Computed values

Compound, System, Method, Remark, "Ge 3d5/2 BE (vs. E_vac of the adsorbate-free surface, one-point calibration to experiment) [eV]", ΔBE(Ge 3d5/2) vs. the substrate peak [eV]
bare Ge(100) in the p(2×2) buckled-dimer reconstruction, "surface Ge atom (bonded to 3 Ge, and to Hf of the adsorbate; 0.2 Å below the adsorbate-free surface's top heavy atom; one of 2 alike) beside the adsorbed product of the step Hf(NEtMe)4 → Hf(NEtMe)3* + NEtMe*, θ = 0.78 nm⁻²", HSE06 ΔSCF on r2SCAN+rVV10 geometries, "its lab check passed, but had no case like this; a 3p hole stands in for the 3d one; the product may have lower forms", 33.45, -0.37